r2SCAN+rVV10 predicts that V2WMn2 [R-3m, no. 166] (at the lattice parameters of V2WMo2) (remark: doubtful) has a density of states within about 0.2 eV of the Fermi level of 0.771 states/eV per atom, a spin polarisation near the Fermi level of -17.14 % and a largest spin moment on one atom of 3.492 μB.
PBE0@PBE gives hexagonal lanthana [P-3m1, no. 164] (-1% (11-20) biaxial strain) a theoretical band gap of 6.38 eV. In experiments on unstrained La2O3 (P-3m1), the band gap is 6.0 eV (indirect, approximate).
CAM-B3LYP gives Ca2NiPdO6 [R-3] (R-3 order with 0% unlike pairs) a theoretical band gap of 5.49 eV.
HSE predicts that AlInBi4Se8 [P2/m, no. 10] (uniaxial strain ε = +2% along [100]) has a density of states within about 0.4 eV of the Fermi level of 0.296 states/eV per atom.